Computed values

When the reaction AlI* → Al* + I* on Al/Ni-terminated NiAl(110) precovered with 3.2 I per nm² (0.94 nm² cell) is calculated with r2SCAN+rVV10//rev-vdW-DF2 (remark: the same calculation in rev-vdW-DF2 missed its lab check on clean surfaces' barriers; the barrier may be too high, as the path starts above the reactants' lowest state; any barrier to entering the layer is left out; an earlier saddle may be higher), the E<sub>TS</sub> relative to the gas-phase reactant is -1.53 eV.

We ran RPBE//rev-vdW-DF2 on the reaction Mo(CH2CHCH2)Cp(CO)2* → Mo(CH2CHCH)Cp(CO)2* + H* on Mo(110) precovered with 1.1 (Cp) per nm² (surface cell area 1.75 nm²) and found that its E<sub>TS</sub> relative to the gas-phase reactant is -1.51 eV and its ΔΔE_TS (covered − clean, each vs. gas phase) is -0.04 eV.

We ran RPBE//rev-vdW-DF2 on the reaction Rh(cod)(Cp)* → Rh(cyclo[CH2CH2CHCHCH2CHCHCH])(Cp)* + H* on Rh(111) precovered with 5.1 O per nm² (1.57 nm² cell, cod: 1,5-cyclooctadiene) (remark: any barrier to entering the layer is left out) and found that its E<sub>TS</sub> relative to the gas-phase reactant is 0.77 eV.

We ran rev-vdW-DF2 on the reaction chd* → cyclo[CH2CHCHCHCHCH]* + H* on Ru(0001) precovered with 9.8 O per nm² (1.02 nm² cell, chd: 1,3-cyclohexadiene) (remark: this method missed its lab check on clean surfaces' barriers; any barrier to entering the layer is left out) and found that its E<sub>TS</sub> relative to the gas-phase reactant is -1.16 eV.